First-principles data

fluorine–hafnium neutral-atom pair in isolation, lowest electronic state found by scalar-relativistic r2SCAN => HOMO energy at 1.1 Å -3.55 eV, HOMO energy at 1.2 Å -3.33 eV, HOMO energy at 1.3 Å -3.31 eV, HOMO energy at 1.4 Å -3.40 eV, HOMO energy at 1.5 Å -3.56 eV, HOMO energy at 1.6 Å -3.75 eV
an isolated pair of neutral Cs and Re atoms, lowest electronic state found by scalar-relativistic r2SCAN => HOMO energy at 0.4 Å -3.60 eV, HOMO energy at 0.45 Å -5.74 eV, HOMO energy at 0.5 Å -5.81 eV, HOMO energy at 0.6 Å -2.51 eV, HOMO energy at 0.7 Å -3.21 eV, HOMO energy at 0.8 Å -4.46 eV
krypton–osmium neutral-atom pair in isolation, lowest electronic state found by scalar-relativistic r2SCAN => HOMO energy at 1.4 Å -4.83 eV, HOMO energy at 1.5 Å -4.31 eV, HOMO energy at 1.6 Å -3.92 eV, HOMO energy at 1.8 Å -4.09 eV, HOMO energy at 2 Å -4.11 eV, HOMO energy at 2.2 Å -4.56 eV
xenon–mercury neutral-atom pair in isolation, lowest electronic state found by scalar-relativistic r2SCAN => HOMO energy at 2.6 Å -5.57 eV, HOMO energy at 2.8 Å -5.94 eV, HOMO energy at 3 Å -6.24 eV, HOMO energy at 3.25 Å -6.52 eV, HOMO energy at 3.5 Å -6.72 eV, HOMO energy at 3.75 Å -6.84 eV